DFT results

Q: What does PET-MAD-S 1.6 (machine-learned potential) give for FrCdI3 in C2/m (remark: without LO-TO splitting)?
A: The highest optical phonon frequency at Γ is 169 cm⁻¹.

Q: What does r2SCAN+SOC give for Br4CaTl2 in C2/m, No. 12 (remark: doubtful: it includes the strain energy of another functional's geometry)?
A: The E_f is -1.60 eV per atom.